Computed values

* P1 Rb1 S4 Zn1 (P21/m, no. 11): r2SCAN+rVV10 ΔH_f -0.80 eV per atom
* Se2 Te3 Y6 Zn1 (C2/m, no. 12): r2SCAN+rVV10 ΔH_f -1.57 eV per atom
* cesium copper rhodium bromide CsCuRhBr6 (C2, no. 5): r2SCAN+rVV10 ΔH_f -0.79 eV per atom
* Ca3 Cl2 Cu2 O4 (I4/mmm, no. 139): r2SCAN+U ΔH_f -2.26 eV per atom
* Li2VPN4 (I-4): r2SCAN ΔH_f -0.95 eV per atom
* C12H18N8O6 (P-1): r2SCAN+rVV10 ΔH_f -0.20 eV per atom
* V-Fe-Zn compound VFe2Zn (Fm-3m, no. 225): r2SCAN ΔH_f 0.03 eV per atom
* strontium iron protactinium oxide Sr2FePaO6 (Fm-3m, no. 225): r2SCAN+U ΔH_f -3.10 eV per atom
* Sr-Pd-Cu-In compound SrPd4CuIn2 (R-3m, no. 166): r2SCAN ΔH_f -0.52 eV per atom
* Ca3YSb2 (Immm): r2SCAN+rVV10 ΔH_f -1.00 eV per atom
* cesium gadolinium copper sulfide CsGd2CuS4 (Cmcm, no. 63): r2SCAN+rVV10 ΔH_f -1.90 eV per atom
* nickel palladium plutonium oxide NiPdPuO6 (P-31c, no. 163): r2SCAN+U ΔH_f -1.52 eV per atom
* Zr2PdZn16 (R3m): r2SCAN ΔH_f -0.25 eV per atom
* Sc-Mg-Hf compound Sc3Mg2Hf (P4/mmm, no. 123): r2SCAN ΔH_f -0.02 eV per atom
* lead palladium oxide Pb2PdO6 (Pnnm, no. 58): r2SCAN ΔH_f -0.79 eV per atom
* silver copper aluminum oxide Ag2CuAlO4 (P2/m, no. 10): r2SCAN+U ΔH_f -1.38 eV per atom